When TlZr2ScC2S2 [R3m] is calculated with DFT (r2SCAN), the density is 6.24 g/cm³, the atomisation energy per atom is 5.97 eV atom⁻¹ and the density of states at the Fermi energy is 0.103 per eV per atom.
When the (11-28) face of NiZr2P2 [P63/mmc] (without spin polarization) is calculated with DFT (r2SCAN), the surface energy γ is 1.80 J/m².